At the r2SCAN+rVV10 with HSE06 band edges level, C2/c Bi2Se3O10(110) on Fd-3m Si(100), fit 2 shows a valence band lineup (film measured from the substrate) of -3.01 eV and a conduction band lineup (film measured from the substrate) of 0.566 eV.